DFT results

Crystal; Case; Theory; Remark; Result
F on N's site with added H near the interface of Si3N4 on the polar faces of GaN; 6.1 Å into the GaN from interface 1, the Ga face, (0001), of GaN against Si3N4; HISS; "one site in one model; the same calculation in HSE06 missed its lab check"; E(+3/+1) − EV, with EV of GaN 2.05 eV
V_N near the Al0.5Ga0.5N/GaN(0001) interface, with the Al0.5Ga0.5N pseudomorphic; 6.1 Å into the GaN from interface 2, the N face, (000-1), of GaN against Al0.5Ga0.5N, at a site bonded to 4 Ga; HSE06; "one site in one model; a metastable level; this method missed its lab check"; "E(+3/+2) − EV, with EV of GaN 0.52 eV; conduction band minimum of GaN minus the (+3/+2) charge transition level 2.69 eV; E(+3/+2) − EV, with EV of Al0.5Ga0.5N 0.75 eV; conduction band minimum of Al0.5Ga0.5N minus the (+3/+2) charge transition level 3.40 eV; E(+2/+1) − EV, with EV of GaN 0.42 eV; conduction band minimum of GaN minus the (+2/+1) charge transition level 2.79 eV"
O interstitial near the SiO2/GaN(1-100) interface; 0.5 Å into the amorphous SiO2 from interface 1, bonded to 2 Si at charge 0, bonded to 2 Si at charge -2; HSE06; "one site in one model; a metastable level; the defect moves or rebonds away from this site; not converged with the cell's size; this method missed its lab check"; "E(-1/-2) − EV, with EV of GaN 2.48 eV; conduction band minimum of GaN minus the (-1/-2) charge transition level 0.73 eV; E(-1/-2) − EV, with EV of amorphous SiO2 3.45 eV; thermodynamic transition level (-1/-2), energy below the conduction band minimum of amorphous SiO2 4.03 eV"
vacant O site near the boundary between Al2O3 and GaN(0001); 1.1 Å into the amorphous Al2O3 from interface 2, the N face, (000-1), of GaN against Al2O3; HISS; "one site in one model; the defect moves or rebonds away from this site; the same calculation in HSE06 missed its lab check"; E(+1/0) − EV, with EV of GaN 1.74 eV
near-interface V_Ga-H defect in an Al2SiO5/GaN(0001) stack; 3.5 Å into the GaN from interface 1, the Ga face, (0001), of GaN against Al2SiO5; r2SCAN; "one site in one model; a metastable level in HSE06; a broken-symmetry spin state; the same calculation in HSE06 missed its lab check"; E(+1/0) − EV, with EV of GaN 0.11 eV